When a single oxygen atom on the (100) face of tantalum is calculated with r²SCAN+rVV10, the shortest adatom–Ta bond length at the global-minimum site is 2.26 Å, the z<sub>ad</sub> − z<sub>top</sub>(clean) at the lowest-energy site is 0.61 Å, the Bader partial charge at the energetically preferred site is -1.36 e and the abs(μ<sub>spin</sub>) on the adatom (Hirshfeld, lowest site) is 0.00 μ_B.